Task: estimate the r2SCAN result for KTlLa4O4Te3 [P4/mmm].
Answer: G-modulus 20 GPa and tensile modulus 52 GPa

Task: estimate the r2SCAN+rVV10 result for the (112) facet of perovskite GaYO₃.
Answer: γ_surf 1.68 J m⁻²